Simulation summary

cubic ordered Hg$_{0.25}$Cd$_{0.75}$S in P-43m, P at the S position by the study of a defect (r2SCAN+rVV10, along one configuration coordinate) → room-temperature width of the acceptor's emission band 0.29 eV
rhombohedral CsYS$_{2}$ in R-3m, P at the S position by r2SCAN+rVV10 → room-temperature width of the acceptor's emission band 0.40 eV, defect's Huang-Rhys factor 19.2